DFT results

Within rev-vdW-DF2, the band of the antisymmetric stretch of H bonded to Ge and Si (one mode per cell) at the reacting site after the step Ge2H6(g) → Ge2H5* + H* (at neighbouring atoms of two dimers in one row (bare Si and bare Ge)) on clean 2×1-reconstructed Si(001) surface (in-plane cell area of 2.4 nm²) (remark: the product may have lower forms) is found to have a harmonic wavenumber of 1492 cm-1.
The band of the O-H stretch of hydrogen-bonded OH bonded to Si (the 4th highest in wavenumber of 4 such; one mode per cell) at the reacting site before the step Si-O-H* + HfCl4 → Si-O-HfCl3* + HCl (earlier: SiCl4 binds at O-H and loses Cl as HCl, then H2O replaces the grafted group's Cl with OH, releasing HCl (three times)) on Q³ α-cristobalite SiO₂(101) surface (4.9 SiOH nm⁻²) (in-plane cell area of 1.6 nm²) was studied in rev-vdW-DF2 (remark: such values missed their lab check in r2SCAN+rVV10), where its harmonic wavenumber equals 3262 cm-1.
Within r2SCAN+rVV10, the band of the symmetric C-H stretch of CH3 bonded to Si (2 modes per cell) at the reacting site after the step O-H* + O-SiMe2(NMe2)* → (O)2SiMe2* + HNMe2 (earlier: SiMe2(NMe2)2 binds at O-H and loses NMe2 as HNMe2) on hydroxylated alpha-Al₂O₃ (0001) carrying 15.3 × 10¹⁴ bridging OH/cm² (in-plane cell area of 1.4 nm²) (remark: such values missed their lab check in r2SCAN+rVV10; the product may have lower forms) is found to have a harmonic wavenumber (intensity-weighted mean) of 3006 cm-1, an anharmonic wavenumber (Morse estimate) of 2879 cm-1 and a harmonic wavenumber with D in place of H of 2161 cm-1.
The band of the antisymmetric stretch of H bonded to Ru and Si (mixed with the bend of SiH bonded to three Ru; symmetric stretch of H bonded to Ru and Si; one mode per cell) at the reacting site before the step SiH3* → SiH2* + H* (earlier: SiH4 dissociates at its bond to H) on bare Ru(0001) (1.0 nm² cell) was studied in GGA-PBEsol (remark: such values missed their lab check in r2SCAN+rVV10; other bonds also changed, which the equation doesn't show), where its harmonic wavenumber equals 655 cm-1.
Within GGA-PBEsol, the band of the antisymmetric N-H stretch of weakly hydrogen-bonded NH2 bonded to Si (one mode per cell) at the reacting site before the step N-H* + B2H6 → N-B2H5* + H2 on β-Si₃N₄(0001) with NH₂ and NH coverages of 6.0 and 6.0 nm⁻² (in-plane cell area of 1.5 nm²) (remark: such values missed their lab check in r2SCAN+rVV10) is found to have a harmonic wavenumber of 3509 cm-1.
The band of the symmetric C-H stretch of CH2 bonded to two C (2 modes per cell) at the reacting site after the step Ru(EtCp)2 → C14H17Ru* + H* (Ru(EtCp)2 dissociates at a C-H bond of an ethyl's CH3) on bare Ir(111) (1.0 nm² cell) was studied in GGA-PBEsol (remark: such values missed their lab check in r2SCAN+rVV10; the product may have lower forms), where its harmonic wavenumber (intensity-weighted mean) equals 2893 cm-1.
Ag on Zn's site next to Si on Zn's site in wurtzite ZnO (space group P63mc) (charge +1, C1 symmetry, local vibrational mode: the 5th highest of 5, in a phonon gap) was studied in r2SCAN meta-GGA (remark: its lab check passed, but had no case like this), where its harmonic wavenumber equals 277 cm-1 and its harmonic wavenumber (³⁰Si in place of ²⁸Si at the defect's Si) equals 276 cm-1.
Within RPBE at r2SCAN's lattice, a pair made of Be at an interstitial site and an Al-on-Ga substitution in wurtzite GaN (space group P6₃mc, no. 186) (charge +2, Cs symmetry, local vibrational mode: the 3rd highest of 10 found about its light atoms) (remark: further local modes may be missing) is found to have a harmonic wavenumber of 780 cm-1.
Within rev-vdW-DF2, the band of the In-O stretch of O bonded to In and Mo (mixed with the Mo-Cl stretch of Cl bonded to Mo; one mode per cell) at the reacting site after the step O-H* + MoO2Cl2 → O-MoO2Cl* + HCl on hydroxylated (111) facet of bixbyite-structured In₂O₃ with 3.4 bridged OH groups/nm² (in-plane cell area of 1.8 nm²) (remark: such values missed their lab check in r2SCAN+rVV10; the product may have lower forms) is found to have a harmonic wavenumber of 328 cm-1.
A pair made of a Ta-on-Hf substitution and a Si-on-Hf substitution in orthorhombic HfO₂ (space group Pca2₁, no. 29) (charge +1, C1 symmetry, local vibrational mode: the 3rd highest of 3) was studied in PBEsol at r2SCAN's lattice (remark: its lab check passed, but had no case like this; the structure may be metastable in r2SCAN; may lie within the host's longitudinal optical band), where its harmonic wavenumber equals 767 cm-1.
Within GGA-PBEsol, a pair made of a substitutional N dopant and a substitutional B dopant in diamond-cubic Ge (space group Fd-3m, no. 227) (at the measured lattice, charge 0, C3v symmetry, local vibrational mode: the 3rd highest of 3) is found to have a harmonic wavenumber (64-site cell, one k-point) of 318 cm-1.
The band of the C-H stretch of CH3 bonded to Ga and Mo (the lower in wavenumber of 2 such; one mode per cell) at the reacting site after the step GaMe3 → GaMe2* + Me* on clean Mo(110) surface (in-plane cell area of 1.1 nm²) was studied in r2SCAN+rVV10 (remark: such values missed their lab check in r2SCAN+rVV10; the product may have lower forms), where its harmonic wavenumber equals 2835 cm-1, its anharmonic wavenumber (Morse estimate) equals 2703 cm-1 and its harmonic wavenumber with D in place of H equals 2058 cm-1.
A pair made of a W-on-Hf substitution and a N-on-O substitution in ordered Hf₀.₅Zr₀.₅O₂ (space group Pc, no. 7) (polar orthorhombic phase, Hf and Zr in alternate (001) planes, charge +3, at a 3-fold site of O, C1 symmetry, local vibrational mode: the highest of 2, mainly a stretch of W-N) was studied in r2SCAN meta-GGA (remark: its lab check passed, but had no case like this; the structure may be metastable in r2SCAN), where its harmonic wavenumber equals 910 cm-1, its harmonic wavenumber (¹⁵N in place of ¹⁴N at the defect's N) equals 886 cm-1 and its harmonic wavenumber (¹⁸O in place of ¹⁶O at an O 1.46 Å from the defect's N) equals 908 cm-1.
Within r2SCAN meta-GGA, Mg on Si's site in 4H-SiC (space group P63mc) (4H polytype, charge +1, C3v symmetry, local vibrational mode: the highest of 3, mostly of atoms other than the defect's Mg, 2-fold degenerate, in a phonon gap) (remark: its lab check passed, but had no case like this) is found to have a harmonic wavenumber of 662 cm-1, a harmonic wavenumber (from the fewer displacements used to compare functionals) of 665 cm-1 and a harmonic wavenumber (²⁶Mg in place of ²⁴Mg at the defect's Mg) of 660 cm-1.
Within GGA-PBEsol, the band of the bend of OH bonded to Ga (the higher in wavenumber of 2 such; one mode per cell) at the reacting site after the step O-ZrCl3* + H2O → O-ZrCl2(OH)* + HCl (earlier: ZrCl4 binds at O-H and loses Cl as HCl) on amorphous InGaZnO4 with 6.9 OH per nm² (1.2 nm² cell) (remark: such values missed their lab check in r2SCAN+rVV10; one small patch, and a learned potential made the glass; other bonds also changed, which the equation doesn't show; the product may have lower forms) is found to have a harmonic wavenumber of 1025 cm-1.
A pair made of H at an interstitial site and H at an interstitial site in alpha-SnO (charge +2, C1 symmetry, local vibrational mode: the 2nd highest of 6, mainly a stretch of O-H) was studied in PBEsol at r2SCAN's lattice (remark: the structure may be metastable in r2SCAN), where its harmonic wavenumber equals 3120 cm-1.
Within rev-vdW-DF2, the band of the C-C stretch of CH3 bonded to C (mixed with the N-C stretch of CH2 bonded to C and N; the lower in wavenumber of 2 such; 2 modes per cell) at the reacting site after the step Si-H* + Hf(NEtMe)4 → Si-Hf(NEtMe)3* + HNEtMe on H-terminated Si₀.₅Ge₀.₅(100)-(2×1) (one H per dimer atom) (in-plane cell area of 1.2 nm²) (remark: one random arrangement of the alloy; the product may have lower forms) is found to have a harmonic wavenumber (intensity-weighted mean) of 876 cm-1.
Within r2SCAN+rVV10, the band of the Si-H stretch of SiH bonded to three Si (one mode per cell) at the reacting site after the step PH3(g) → PH2* + H* (at the two atoms of one dimer (bare Si and bare Si)) on clean Si0.75Ge0.25(001)-2×1 (2.4 nm² cell) (remark: the product may have lower forms) is found to have a harmonic wavenumber of 2163 cm-1, an anharmonic wavenumber (Morse estimate) of 2083 cm-1 and a harmonic wavenumber with D in place of H of 1556 cm-1.
A pair made of H at an interstitial site and a Zr-on-La substitution in hexagonal La₂O₃ (charge +2, C1 symmetry, local vibrational mode: the highest of 3 found about its light atoms, mainly a stretch of O-H) was studied in PBEsol at r2SCAN's lattice (remark: the structure may be metastable in r2SCAN; further local modes may be missing; rough, as the stretch pulls hard on its neighbours), where its harmonic wavenumber equals 2877 cm-1.
Within HSE06-D3(BJ), the band of the bend of NH bonded to three Al (the lower in wavenumber of 2 such; one mode per cell) at the reacting site after the step O-H* + HfCl4 → O-HfCl3* + HCl on AlN(10-10) passivated with one OH group on every outermost Al and one H atom on every outermost N (in-plane cell area of 0.9 nm²) (remark: the product may have lower forms) is found to have a harmonic wavenumber of 967 cm-1.